Si at the Σ9 (114)[1-10] symmetric tilt grain boundary in fcc Ir, one solute atom per 1.25 nm²
functional: GGA-PBEsol
remark: the same calculation in r2SCAN missed its lab check
segregation energy from a substitutional site in bulk Ir (negative if bound) (most stable site): -0.89 eV

silicon at the coincidence-lattice interface of iridium (111) with the nitrogen-terminated (111) face of TiN, Ir replaced by a solute atom 0.8 Å from the interface, coverage one solute per 1.02 nm², 16 and 13 surface cells matched, relative rotation 13.9°, TiN strained 0.8% and 0.8%
functional: r²SCAN
remark: not checked against measurements; an idealized interface, with no sites tried inside the TiN
segregation energy from a substitutional site in bulk Ir (negative if bound): -1.08 eV

Th at the coincidence interface of Ir(111) with β-Si3N4(0001), substituting on the most open Ir site, one solute atom per 1.60 nm², matched at 25:3 surface cells, rotated by 30°, Si3N4 strained by 3.2% and 3.2%
functional: r²SCAN
remark: not checked against measurements; an idealized interface, with no sites tried inside the Si3N4; the solute relaxes over 1 Å off that site
segregation energy from a substitutional site in bulk Ir (negative if bound): -5.85 eV